| formula | system | method | remark | BE(Ni 2p3/2) relative to the Fermi edge with single-line experimental calibration [eV] | E_B(Ni 2p3/2) − E_B(substrate Ni 2p3/2) [eV] |
|---|---|---|---|---|---|
| bare NiAl(110) | surface Ni atom (bonded to 6 Al and 4 Ni, and to N of the adsorbate; 0.2 Å below the adsorbate-free surface's top heavy atom) beside intact adsorbed Co(CO)3(NO), coverage 1.08 per nm² | PBEsol ΔSCF on r2SCAN+rVV10 geometries | its lab check passed, but had no case like this | 853.02 | 0.15 |